First-principles data

Calculations on carbon at an interstitial site (C_i) in monoclinic hafnium(IV) oxide [#14] (defect charge +3, electron spin 1/2, point symmetry ~C1) with DD-PBE0 on HSE06 geometries (remark: this charge is never the stable one) yield a net spin on all the C atoms of 0.60 electrons, a net spin on all the Hf atoms of 0.04 electrons and a net spin on all the O atoms of 0.36 electrons. With r²SCAN, we obtain for a free-standing (100) nanofilm (thickness 0.8 nm) of cubic Al (aluminium) [#225] (4 monolayers) a density of states at the Fermi level of 0.384 states/(eV atom). Calculations on the reaction Nb(CH3)3Cl2(g) + SiH4(g) → Nb(SiH3)(CH3)2Cl2(g) + CH4(g) with ωB97M-V//ωB97X-D3(BJ) (remark: not checked against measurements) yield an activation enthalpy at 298 K (from separated reactants, singlet path) of 108.0 kJ/mol. With PBEsol on HSE06 geometries, we obtain for carbon at an interstitial site paired with substitutional tin (C_i–Sn_Si) in c-elemental silicon (charge +1, spin 1/2, about Cs symmetry, nucleus: Si with 1 C at 1.83 Å, 3 Si at 2.33 to 2.65 Å and 1 Sn at 2.70 Å, 1.83 Å from the atom with the most spin) (remark: sensitive to the k-mesh) a net spin on the atom (in its Voronoi cell) of 0.017 electrons.